| Crystal | Symmetry | Case | Theory | Remark | Electronic DOS in a window of about ±0.4 eV centered on the Fermi energy [states/eV per atom] |
|---|---|---|---|---|---|
| WMoB4 | P-6m2 | - | DFT (PBE) | - | 0.276 |
| TaMoSe4 | P-3m1, no. 164 | +1.5% (0001) biaxial strain, out-of-plane dimension fixed | PBE+D3(BJ) | doubtful | 0.351 |